DFT results

formula & space group & system & method & calculated direct gap E$_{g}$,dir [eV] \\
\hline
LiCH3O3 & Pna21 & at 1 GPa & HSE06@PBE & 7.305 \\
AlB3N4 & Pmm2 & - & PBEsol+D3(BJ) & 2.746 \\
In₂GaAlAs₄ & R3m, #160 & uniaxial strain ε = -2.25% along [0001] & r²SCAN & 0.521 \\
BiTlSe$_{2}$ & R-3m, No. 166 & - & HSE06@PBE & 0.521 \\